Formula, System, Theory, Remark, Energy of the initial state relative to the neutral site alone and NH3 in the gas [eV], Energy of the transition state relative to the neutral site alone and NH3 in the gas [eV], Energy of the final state relative to the neutral site alone and NH3 in the gas [eV]
regular Si–N bond near the nitrided SiO2/Si(001) interface, "1.5 Å into the amorphous SiO2 from interface 1, total charge 0, reaction: Si-N + NH3 → Si-NH2 + H-N", HISS, one path at one site in one model; not checked against measurements, 1.55, 2.37, 2.02